Calculated properties

TlBi(SeO₄)₂ [R3̄] by r²SCAN → hole mass (in the ab plane) 2.5 m_e, hole mass (along c) 0.82 m_e